DFT results

oxygen vacancy with incorporated hydrogen near the interface between amorphous HfO₂ and the amorphous Al₂O₃ beneath it, a-HfO₂ side of interface 1, d = 5.5 Å
functional: r2SCAN meta-GGA
remark: one site in one model; includes a wider rearrangement of the stack; not checked against measurements
binding energy (positive if bound) relative to interstitial H 5.8 Å into the amorphous HfO₂, Fermi level at the CBM of amorphous HfO₂: -0.11 eV